{"compound": "CsScSnO4", "space_group": "C2/m", "method": "r²SCAN", "theoretical minimum vertical gap between the valence and conduction bands [eV]": 3.68}